[LDA] Cu2HgGeSe2Te2 (space group Fmm2), neutral Ge monovacancy (V_Ge), 32 atoms per supercell, pure elements as reference (remark: doubtful: it includes the strain energy of another functional's geometry): E_form = 1.88 eV
[r2SCAN] PtPd12Bi3 (space group P4/mmm), neutral Pd monovacancy (V_Pd) (site 3 of 5), simulation box of 32 atoms: DOS near E_F (about ±0.4 eV) = 0.677 states/eV per atom